a free-standing (100) film of 6 cation layers cut from polar orthorhombic (Pca21) HfO2, polar axis c, with 2 NH3 taken up on each face per 25 Å² cell
functional: r²SCAN+rVV10
remark: not checked against measurements; it may have no barrier to the lower form; only metastable
change from the bulk in the spacing between cation layers 1 and 2 (counted from the surface, mean of both faces): 4.4 %
change from the bulk in the spacing between cation layers 2 and 3 (counted from the surface, mean of both faces): 1.3 %
change from the bulk in the spacing between cation layers 3 and 4 (counted from the surface, mean of both faces): 0.7 %